Calculations on the etch step (*N)2(*NH)SiF + HF(g) + H2O(g) → (*N)2SiF2···*NH2 + H2O(g) (HF adding across the Si-N back bond (to *NH), with H2O as the proton's relay; biaxially strained by -4%) on β-Si3N4(0001) with 6.0 NH2 and 6.0 NH per nm² (1.38 nm² cell) with HSE06-D3(BJ)//r2SCAN+rVV10 with a ωB97M-V cluster correction (remark: not checked against measurements) yield a co-adsorption energy of both molecules before reaction (negative if bound) of -1.36 eV.